First-principles data

Formula, Space group, Theory, Calculated minimum direct energy gap [eV]
Ca₃Cr₂Si₃O₁₂, Ia-3d, DFT-HSE06, 5.39